First-principles data

Formula  System  Method  Remark  Transition level above valence band (+1/0) [eV]  Transition level below conduction band (+1/0) [eV]
GaP  Cr_i defect  HSE06 hybrid DFT  a lower state may be missing; less sure for a partly filled d or f shell; this method missed its lab check  2.20  0.06